Compound	Symmetry	Case	Theory	Remark	Result	observed
InSc2	P63/mmc	-	SevenNet-0 (machine-learned potential)	-	volume 23.4 Å³ per atom	-
ordered In0.5Ga0.25Al0.25P	Pmm2	-	GLLB-SC	-	hole mass (harmonic mean over directions) 0.267 m_e	-
AlGa2BP4	Pm	-	RPBE	-	hole mass (harmonic mean over directions) 0.296 m_e	-
ordered Si0.5Ge0.5	Pmma	2 + 2 superlattice	GFN1-xTB (tight binding)	-	shear modulus (Hill average) 39.56 GPa; Young's modulus (Hill average) 101.4 GPa	-
Na2O (disodium oxide)	Pn-3m	-	MACE-MPA-0+D3(BJ) (machine-learned potential)	-	formation energy -1.10 eV per atom	Na2O (C1 (antifluorite), Fm-3m): formation enthalpy -418 kJ/mol (298 K)
A15 AlMo3	Pm-3n	-	r²SCAN	-	calculated band gap 0.00 eV	band gap 0 eV (A15, a metal, no gap)
HCdOCl	P63mc	-	r²SCAN	-	calculated band gap 3.16 eV	-
CoCuMn2Ge2	P-6m2	-	PBE	-	formation energy -0.08 eV per atom	-
NiPtPdTiSi4	Pm	1 + 1 superlattice	PBE	doubtful: the average over energy may be far from the value at the Fermi level itself, and can even change the other way	density of states within about 0.4 eV of the Fermi level 0.537 states/eV per atom	-
AlGaNP	Pc	2 + 2 superlattice	PBE	-	density of states within about 0.4 eV of the Fermi level 0.072 states/eV per atom	-
BiLi2SbS4	Pmma	2 + 2 superlattice	r²SCAN	-	volume 20.7 Å³ per atom	-
ordered Zn0.5Cd0.5S0.5Te0.25Se0.25	P-421m	2 + 2 superlattice	PET-OMAD-S (machine-learned potential)	-	bulk modulus 57 GPa	-
BP (boron monophosphide)	-	sheet, two layers, parallel, B over B	r²SCAN+rVV10	-	electron affinity 4.46 eV	-
CoNi2Fe2	P4/n	2 + 2 superlattice	PBEsol	-	magnetic moment 1.61 μB per atom	-
InGaSbBi	R3m	4 + 4 superlattice	PBEsol	-	density of states within about 0.4 eV of the Fermi level 0.123 states/eV per atom	-
SbBiSeTe2	-	sheet, two layers, turned 180°, Te over Te	r²SCAN+rVV10	-	binding energy of the two layers 0.170 J/m²	-
Al3PAs2	Imm2	-	PBEsol	-	formation energy -0.48 eV per atom	-
ordered In0.5Ga0.5S	-	sheet	PBEsol+D3(BJ)	doubtful	electron affinity 4.56 eV	-
ordered Hf0.5Ti0.5H2	P4/mmm	1 + 1 superlattice	MACE-MPA-0 (machine-learned potential)	doubtful: it relaxed to a cell whose proportions differ from the given one's by over 8%	bulk modulus 166 GPa	-
Co2Fe	P-6m2	-	EAM (force field)	-	volume 11.2 Å³ per atom	-
SnS2	-	sheet, two layers, turned 180°, S over S	LDA	-	calculated smallest direct gap 1.631 eV	-
GaAlSb2	P-4m2	-	RPBE	-	calculated band gap 0.49 eV	-
TaLiNCl	P-6m2	-	PET-MAD-S 1.6 (machine-learned potential)	-	formation energy -1.00 eV per atom	-
ordered Sn0.5Ge0.5Se0.5Te0.25S0.25	Pm	2 + 2 superlattice	r²SCAN+rVV10	-	hole mass (harmonic mean over directions) 0.464 m_e	-